Simulation summary

1. Pd7ZnAs2Te2 [I4/mmm, No. 139], neutral vacancy on the palladium sublattice (10-fold site), 24-site supercell, all Δμ = 0 relative to the elemental phases: MS-B86bl (remark: doubtful: it includes the strain energy of another functional's geometry) formation energy 1.68 eV
2. GaAlSSe2 [Cc], (010) surface, 5.7 Å film: HSE06 surface energy 0.32 J/m²
3. Ba2AuP [R3m], (11-20) surface, 6.8 Å film: HISS+SOC calculated band gap 1.14 eV
4. LaSc2BiO6 [Pmm2, No. 25], neutral vacancy on the oxygen sublattice (next to 2 Bi and 2 Sc), 30-site supercell, all Δμ = 0 relative to the elemental phases: SevenNet-l3i5 (machine-learned potential) formation energy 4.30 eV
5. Pt2In3 [P-3m1], Mo substituting for In (6-fold site), 1 in 18: HSE06 density of states within about 0.4 eV of the Fermi level 0.249 states/eV per atom, spin polarisation near the Fermi level 9.49 %, net spin moment of the cell 3.432 μB, largest spin moment on one atom 2.703 μB
6. Mg2LaPd [Cmcm, No. 63], aluminum atom occupying a magnesium lattice site, substitution level 1/12: PBEsol+SOC density of states within about 0.4 eV of the Fermi level 0.564 states/eV per atom
7. LaPdGa4 [Cmcm, No. 63]: PET-OMat-S (machine-learned potential) (remark: without LO-TO splitting) highest zone-center phonon frequency 226 cm⁻¹
8. Li4BaBiSb [P2/m]: HSE06 (remark: doubtful: it includes the strain energy of another functional's geometry) energy of mixing from Li4BaBi2 and Li4BaSb2 in the R-3m structure 1.035 meV/atom
9. HfVGa [P4/nmm, No. 129], (100) face, film 3.7 angstroms in thickness: HSE06 density of states within about 0.2 eV of the Fermi level 0.808 states/eV per atom
10. Hg2SnGeAs3P [P1, No. 1]: r²SCAN formation energy -0.01 eV per atom
11. Fe3CuSb4Te4 [Pm, No. 6]: PBEsol (remark: not the ground state) mean distance from Cu to its 4 nearest neighbours 2.522 Å, mean distance from Fe to its 4 nearest neighbours 2.476 Å
12. delta-WN [P-6m2], B substituting for N, 12.5% B: rMS-RPBEl density of states within about 0.4 eV of the Fermi level 0.434 states/eV per atom
13. Sr2Pd4P3Sb [P-4m2, No. 115], neutral interstitial hydrogen, 30-site supercell, all Δμ = 0 relative to the elemental phases: r2SCAN+SOC (remark: doubtful: it includes the strain energy of another functional's geometry) formation energy 0.30 eV
14. MgRuSi4 [Fmmm, No. 69], neutral vacancy on the magnesium sublattice, supercell of 24 atoms: r2SCAN+rVV10 density of states within about 0.4 eV of the Fermi level 0.198 states/eV per atom
15. Nb5Cr [Cmmm]: HSE06 formation energy 0.23 eV per atom
16. CaAl2Se4 [I422, No. 97], (100) face, film 11.2 angstroms in thickness: GW (G0W0@r2SCAN) calculated band gap 4.70 eV